Calculated properties

Formula & Case & Method & Remark & Minimum energy thermochemically required for the reaction at 0 K [eV] \\
\hline
dissociation of an isolated TeF$_{6}$ molecule into TeF$_{5}$ and F⁻ upon capture of a free electron & - & CCSD(T)//ωB97X-D3(BJ) & not checked against measurements & 1.22 \\
gas-phase dissociative electron attachment e⁻ + TeMe(NiPr2) → TeMe⁻ + NiPr2 & - & PBE0-D3(BJ)//ωB97X-D3(BJ) & not checked against measurements & 0.03 \\
gas-phase ion-pair formation e⁻ + NbF5(NHMe2) → NbF5⁻ + HNMe2⁺ + e⁻ & - & ωB97M-V//ωB97X-D3(BJ) & not checked against measurements & 7.63 \\
gas-phase dissociative ionization e⁻ + BMe2(SiMe3) → BMe2 + SiMe3⁺ + 2 e⁻ & - & B2GP-PLYP-D3(BJ)//ωB97X-D3(BJ) & not checked against measurements & 9.73 \\
gas-phase dissociative ionization e⁻ + La(NH2)(NMe2)2 → La(NMe2)2⁺ + NH2 + 2 e⁻ & - & r²SCAN-D4//ωB97X-D3(BJ) & not checked against measurements & 8.37 \\
gas-phase dissociative ionization e⁻ + Cr(CO)4(SMe2) → Cr(CO)3(SMe2)⁺ + CO + 2 e⁻ & - & B2GP-PLYP-D3(BJ)//ωB97X-D3(BJ) & not checked against measurements; a ground state's spin is unsure & 9.13 \\
the gas-phase dissociative ionization e⁻ + Mn(NH2)(CO)3 → Mn(CO)3 + NH2⁺ + 2 e⁻ & - & PBE0-D3(BJ)//ωB97X-D3(BJ) & not checked against measurements; the double hybrid and the other functionals disagree & 14.13 \\
the gas-phase dissociative electron attachment e⁻ + Co(CO)(NO)(PMe3) → Co(NO)(PMe3)⁻ + CO & - & PBE0-D3(BJ)//ωB97X-D3(BJ) & not checked against measurements; a structure keeps a stray imaginary mode & 1.35 \\
the gas-phase ion-pair formation e⁻ + RuCpH(CO) → RuH(CO)⁺ + Cp⁻ + e⁻ & - & CCSD(T)//ωB97X-D3(BJ) & not checked against measurements; some of this molecule's thresholds have a large triples correction & 10.26 \\
gas-phase dissociative ionization e⁻ + GeF(hmds) → Ge(hmds)⁺ + F + 2 e⁻ & hmds: bis(trimethylsilyl)amido & ωB97M-V//ωB97X-D3(BJ) & not checked against measurements & 11.20 \\
electron-induced ion-pair dissociation of gaseous Cr(C$_{6}$H$_{6}$)(CO)$_{3}$ into C$_{6}$H$_{6}$⁺ and Cr(CO)$_{3}$⁻ & - & PBE0-D3(BJ)//ωB97X-D3(BJ) & not checked against measurements; the double hybrid and the other functionals disagree; a ground state's spin is unsure & 10.34 \\
gas-phase ion-pair formation e⁻ + LaH(OiPr)2 → La(OiPr)2⁺ + H⁻ + e⁻ & - & B2GP-PLYP-D3(BJ)//ωB97X-D3(BJ) & not checked against measurements & 6.85 \\